[r2SCAN] Ta4N3 (I4/mmm, No. 139), Cu diffusion by exchange with a vacancy, ordered compound, not a random alloy, X_Ta–V_Ta pair (X = migrating atom) (remark: not checked against measurements; activation energies built on it missed their lab check): E_m in the (001) plane = 4.43 eV, upper-bound activation energy for migration in three dimensions = 4.85 eV, energy of the highest solute–vacancy exchange transition state above the lowest-energy solute–vacancy pair = 1.16 eV
[rev-vdW-DF2] BCl2 on B/Mo(110) at an B precoverage of 23.2 atoms/nm², supercell area of 1.12 nm² (remark: this method missed its lab check on clean surfaces; an adsorbed state may be short-lived): adsorption energy relative to that on the clean surface (positive = destabilized) = 0.55 eV
[RPBE//rev-vdW-DF2] SiH2N(CH3)2* fragmentation step giving N(CH3)2* + SiH2* on a CoSi(100) slab with an Co/Si mixed termination (remark: further bonds break past the saddle): transition-state energy relative to the adsorbed reactant = 1.17 eV
[scalar-relativistic r2SCAN] neutral P atom interacting with a second neutral P atom in vacuum, lowest electronic state found, classical scattering, repulsive part of the potential, vs. center-of-mass energy (remark: not checked against measurements): elastic momentum-transfer cross section Q_m at 100 eV = 3.02 Å², elastic momentum-transfer cross section Q_m at 300 eV = 1.60 Å², elastic momentum-transfer cross section Q_m at 1000 eV = 0.727 Å², elastic momentum-transfer cross section Q_m at 3000 eV = 0.298 Å²
[HSE06] diamond cubic Si (Fd-3m), Cd on Si's site, charge 0, spin 1, about C3v symmetry, nucleus: Si with 4 Si at 2.31 to 2.36 Å, 2.31 Å from the atom with the most spin, mean of 3 alike (remark: the ground state is unsure; the isotropic part lacks core polarization): ²⁹Si principal hyperfine coupling constant (smallest in magnitude) = 2.50 MHz, intermediate-magnitude principal value of the ²⁹Si hyperfine tensor = 4.11 MHz, ²⁹Si principal hyperfine coupling constant of largest magnitude = 4.94 MHz
[r2SCAN] a-InGaZnO4 obtained at a quenching rate of 3 K ps⁻¹, Zn atom (bonded to 4 O; 2.64 Å from the defect) at an O vacancy holding one H (charge -1; as H on metal; the missing O was bonded to 2 In and 1 Ga; nearest metals Ga at 1.5 Å, In at 1.8 Å, In at 2.3 Å, Zn at 3.1 Å and Zn at 3.2 Å) (remark: such values missed their lab check; a learned potential made the glass; it may ionize in a larger cell; metals trap two of the electrons, and in HSE06 such forms are almost never as stable as charge +1): ⁶⁷Zn quadrupolar coupling constant C_Q = -21.3 MHz, η_Q = 0.89
[HSE06-D3(BJ)//r2SCAN+rVV10] ZnF2(110) surface, reaction Zn* + 2 F* + 2 HCOOH(g) → Zn vacancy + Zn(HCOO)2(g) + 2 HF(g) at a top Zn atom (originally bonded to 5 F), 1.65 nm² supercell (remark: r2SCAN+rVV10 missed its lab check on which materials etch): total reaction energy per atom removed = 3.08 eV
[r2SCAN-D4//ωB97X-D3(BJ)] gaseous Si(SiMe3)F3, name: trifluoro(trimethylsilyl)silane (remark: not checked against measurements; the ion is at best metastable; a dipole-bound anion wouldn't show in this basis): AEA = -0.32 eV
[r2SCAN-D4/SMD//B3LYP-D4 with 12 explicit outer waters] single-electron reduction of the [VCl2(H2O)4]⁺ cation to its neutral form in water (remark: the method's mean absolute error on like measurements is 0.30 V): standard reduction potential E° versus the standard hydrogen electrode = -0.39 V
[r2SCAN on r2SCAN+rVV10 geometries] MgSiO3 in non-crystalline form, reaction Si-O + HF → Si-F + H-O of one molecule with one Si-O bond, lowest of all such bonds tested (remark: barely checked against measurements; a learned potential made the glass; probably about 0.2 eV too low, to judge by coupled cluster on molecules; the search is unsure in glasses with a metal; the molecule may have easier ways to react; the attacked bond doesn't fully break): barrier height ΔE‡ relative to the infinitely separated molecule and glass = -0.15 eV
[ωB97M-V//ωB97X-D3(BJ)] capture of a free electron by vapor-phase MnCl(CO)2 with dissociation to MnCl(CO)⁻ + CO (remark: not checked against measurements; spin-contaminated): 0 K thermochemical threshold energy = -0.49 eV
[RPBE + dilute-defect thermodynamics with r2SCAN vibrations] Ni2Si (Pnma, No. 62), V_Si (remark: the same calculation in r2SCAN missed its lab check on diffusion in compounds): log10 of the equilibrium defect concentration per lattice site at 400 °C in the stoichiometric crystal = -7.4, log10 of the equilibrium defect concentration per lattice site at 400 °C with 0.2 at.% excess Ni = -4.8, log10 of the equilibrium defect concentration per lattice site at 400 °C with 0.2 at.% excess Si = -15.1
[B3LYP-D4/C-PCM with no outer waters] [Co(C10H12N2O8)(H2O)]2− in water, capped trigonal prismatic, quartet, ligand bound by 2 amine N and 4 carboxyl O; ligand, in any protonation state: ethylenediaminetetraacetate: highest normal-mode frequency (harmonic) = 3824 cm^-1
[transition-state theory on ωB97M-V//r2SCAN+rVV10] amorphous SiO2 dried to 1.4 free OH per nm², with strained Si atoms exposed, reaction BCl3 → BCl2* + Cl*, 1.45 nm² surface unit cell, gas-phase pressure of 10 Pa (remark: r2SCAN+rVV10 missed its lab check on sticking probabilities; one patch of a glass that a learned potential made; the product can fall back, so it assumes a further step that takes 1 s; the slab has a lower form): log10(net TOF / s⁻¹) at 150 °C, without competing reactions = 3.1, log10(net TOF / s⁻¹) at 250 °C, without competing reactions = 2.6, log10(net TOF / s⁻¹) at 350 °C, without competing reactions = 2.1, log10(net TOF / s⁻¹) at 450 °C, without competing reactions = 0.8
[r2SCAN] amorphous In-Ga-Zn oxide (In:Ga:Zn = 5:1:3), 96 O atoms, defect-free, quenched sample 2 (remark: not checked against measurements; a learned potential made the glass): SD over atoms of the O 1s chemical shift (initial state) = 0.33 eV, minimum initial-state O 1s binding energy shift relative to the mean = -0.85 eV, maximum initial-state O 1s CLS (site BE minus the atoms' mean BE) = 1.08 eV
[r2SCAN + a Boltzmann size-effect model] L12 TiRh3, J ⟂ [10-1] within the (111) surface plane, single crystal, Fuchs-Sondheimer-type diffuse surfaces with p = 0 (remark: not checked against measurements; its bulk resistivity comes from a calculation that missed its lab check): ρ_film (5 nm, 295 K) = 19.7 μΩ-cm, ρ_film (10 nm, 295 K) = 15.8 μΩ-cm, ρ_film (20 nm, 295 K) = 13.8 μΩ-cm